Computed values

crystal & symmetry & case & functional & atomic volume [Å³ per atom] \\
\hline
orthorhombic Ti₂FeIr₂PdZnGa & I2₁2₁2₁ & +2.4% uniaxial deformation along [100] & GGA-PBEsol & 14 \\